## Zn₃PBrI₂ (Pm), phosphorus-site germanium, 1 in 4
DFT-HSE06 results
calculated widest gap near the Fermi level: 1.068 eV
calculated gap between filled and empty levels: 0.601 eV
net spin moment of the cell: 1 μB
largest spin moment on one atom: 0.231 μB

## MoIr₃Al₂(1 0 1) surface (P4/mmm), 13.8 Å film
DFT-HSE06 results
calculated band gap: 0.00 eV

## Sr₂CuP₂O₈ (C2/m), phosphorus-site arsenic, 1 in 4
DFT-r2SCAN results
remark: not the ground state
net spin moment of the cell: 2 μB
largest spin moment on one atom: 0.698 μB

## TaNbMo2S7Se (Cm)
r2SCAN+D3(BJ) results
volume: 19.0 Å³/atom

## CaZrP₂(112̄0) surface (R3m), 7.6 Å film
DFT-r2SCAN results
ionization energy: 3.94 eV

## MgTiF6 (Fm-3m), Zn substituting for Mg, 1 in 4
r2SCAN+D3(BJ) results
calculated widest gap near the Fermi level: 4.595 eV
calculated gap between filled and empty levels: 4.595 eV

## Sr3MgP (Pm-3m), neutral Sr vacancy, 40-atom cell, from the pure elements
DFT-PBEsol results
defect formation energy: 2.03 eV

## CoCuCrS₄ (P222)
vdW-DF-C09 results
density of states within about 0.4 eV of the Fermi level: 0.595 states/eV per atom
spin polarisation near the Fermi level: -33.55 %
largest spin moment on one atom: 1.161 μB
energy of mixing from Cu2CrS4 and Co2CrS4 in the P-42m structure: 20.62 meV/atom

## Ag₂HgGeSSe₃(0 1 0) surface (Cm), 16.6 Å film
DFT (LDA) results
electron affinity: 5.49 eV

## CrSCl (Pmmn), sheet, 2 layers
vdW-DF results
ionization energy: 6.45 eV

## Rb2PdBr4Cl2 (I4/mmm), (101) surface, 17.6 Å film
DFT-HSE06 results
electron affinity: 5.16 eV

## Mg₃Y₃CuGe₂(101̄0) surface (P6̄2m), 18.6 Å film
DFT-PBEsol results
density of states within about 0.2 eV of the Fermi level: 0.418 states/eV per atom

## GeSi5C5Sn (P3), V substituting for Si (site 1 of 3), 1 in 15
r2SCAN+D3(BJ)-ATM results
remark: doubtful: it includes the strain energy of another functional's geometry
substitution energy: 1.43 eV

## platinum monoboride(1 0 0) surface (I4/mmm), 5.7 Å film
TM results
remark: doubtful: it includes the strain energy of another functional's geometry
surface energy: 2.29 J/m2

## TiPt₂Zn₂ (C2/m)
r2SCAN+SOC results
density of states within about 0.2 eV of the Fermi level: 0.488 states/eV per atom

## AgPd3Au2Sn8 (Pm)
DFT-PBEsol results
volume: 22.0 Å³/atom

## Ti₂TaBi(1 1 0) surface (P4/mmm), 12.3 Å film
vdW-DF3-opt1 results
density of states within about 0.2 eV of the Fermi level: 0.900 states/eV per atom

## Ba₂PtAl(112̄0) surface (R3m), 8.9 Å film
DFT-r2SCAN results
density of states within about 0.2 eV of the Fermi level: 0.787 states/eV per atom

## Ca2Al7Ga (C222)
PET-MAD-S 1.6 (machine-learned potential) results
volume: 21.0 Å³/atom

## BaSr₂V₂O₈ (R3m)
PET-OMAD-S+D3(BJ) (machine-learned potential) results
bulk modulus: 90 GPa

## IrCoGe2 (Fm-3m), (110) surface, 8.5 Å film
DFT-HSE06 results
net moment: 0.44 μB/atom

## Ba₃Hf₂ZrO₉ (P3̄m1), neutral barium monovacancy (site 2 of 2), 45-atom cell
DFT (LDA) results
remark: doubtful: the moment doesn't fit the electron count, so bands are partly filled on this k-mesh
net spin moment of the cell: 1.847 μB
largest spin moment on one atom: 0.080 μB

## Heusler MnCo₂Sn, manganese-site magnesium, 1 in 8
DFT-r2SCAN results
lattice constant a: 5.967 Å
mean distance from the doped site to its 8 nearest neighbours: 2.623 Å
change in volume per atom: 0.808 %

## BaOsFeO₆(112̄0) surface (P312), 7.6 Å film
DFT-r2SCAN results
net moment: 0.52 μB/atom